DFT results

ωB97M-V//ωB97X-D3(BJ) predicts that the gas-phase ion-pair formation e⁻ + n-C3F7OCF=CF2 → CF2OCFCF2⁺ + C2F5⁻ + e⁻ (parent molecule: perfluoro(propyl vinyl ether)) (remark: not checked against measurements) has a 0 K thermochemical threshold energy of 9.92 eV.